DFT results

SrMgInZn in R3m | BEEF-vdW | formation energy -0.2 eV/atom
Ta3W4Ti in Pmm2 | PET-OMAD-S (machine-learned potential) | formation energy 0.0 eV/atom
CdHg3SeTe3 in Amm2 | DFT (LDA) | formation energy -0.2 eV/atom
La4PtIn3 in Pmm2 | DFT-HSE06 | formation energy -0.7 eV/atom
ZrWTi2 in Fm-3m | MACE-MPA-0 (machine-learned potential) | formation energy 0.1 eV/atom
NbVN in P4/nmm | DFT-HSE06 | formation energy -1.0 eV/atom
PtAg2Cu4 in I4/mmm | DFT-HSE06 | formation energy 0.1 eV/atom
Ag2Li2SrP2 in R-3m | DFT (LDA) | formation energy -0.6 eV/atom
NaLiRb2S2 in C2 | DFT (LDA) | formation energy -1.1 eV/atom
Al6P5As in Pmm2 | PET-OMAD-S (machine-learned potential) | formation energy -0.5 eV/atom
HfNb2N in P4/nmm | WC (remark: doubtful: it includes the strain energy of another functional's geometry) | formation energy -1.0 eV/atom
Co2InGe2 in P-3m1 | vdW-DF-cx | formation energy -0.1 eV/atom
Cu2Al3 in P-3m1 | DFT-PBEsol | formation energy -0.2 eV/atom
ordered In0.25Al0.5Ga0.25Sb in I-4 | DFT (LDA) | formation energy -0.1 eV/atom
Nb4Co3Ir5 in P2/m | DFT-r2SCAN (remark: doubtful) | formation energy -0.3 eV/atom
Li3SbSe2S2 in Fmm2 | DFT-HSE06 | formation energy -0.9 eV/atom
ordered Ba2Sn0.5Si0.5S4 in Pm | MS1 | formation energy -1.7 eV/atom
Ag2FeSnS4 in Fmm2 | DFT-r2SCAN | formation energy -0.4 eV/atom; vs experiment: Ag2FeSnS4 (phase not stated): formation enthalpy -330.18 kJ/mol, or -0.42776 eV/atom (298 K, EMF)
CdAt3 in C2 | PBEsol+SOC (remark: doubtful: it includes the strain energy of another functional's geometry) | formation energy -0.2 eV/atom
ordered TaW0.5Mo1.5 in P4/mmm | DFT (LDA) (remark: doubtful: it includes the strain energy of another functional's geometry) | formation energy -0.1 eV/atom
AuAs in I4/mmm | vdW-DF3-opt2 | formation energy 0.1 eV/atom
ordered CaGe0.5Si0.5 in Amm2 | optB88-vdW | formation energy -0.7 eV/atom
Hf2TiS4Se2 in Cm | HSE06+D3(BJ) | formation energy -1.7 eV/atom
Ti2WAu in Ama2 | DFT-HSE06 (remark: doubtful: it includes the strain energy of another functional's geometry) | formation energy -0.2 eV/atom
CaLaCu in Cmcm | r2SCAN+rVV10 | formation energy -0.1 eV/atom
Rb2PbCd2Se4 in C2/m | DFT-r2SCAN | formation energy -1.0 eV/atom
NiZnSi in Pmmm | SevenNet-0 (machine-learned potential) | formation energy -0.3 eV/atom
Sc3Zr in P4/mmm | SCAN+rVV10 | formation energy 0.0 eV/atom
Sn2Nb2O7 in C2/m | SevenNet-l3i5 (machine-learned potential) | formation energy -2.0 eV/atom
ordered Ta0.5Nb0.5Ni2Al3 in I4/mmm | PET-OMat-S (machine-learned potential) | formation energy -0.5 eV/atom
V3W5 in Im-3m | N12 | formation energy -0.1 eV/atom
chalcopyrite In0.5Ga0.5Sb | PET-MAD-S 1.6 (machine-learned potential) | formation energy -0.2 eV/atom